Simulation summary

* adsorbed CCHCH₂CCCH₂CH₂CO on Ir(211): rev-vdW-DF2 (remark: this method missed its lab check) formation energy relative to CH₄(g), H₂O(g) and H₂(g) 6.42 eV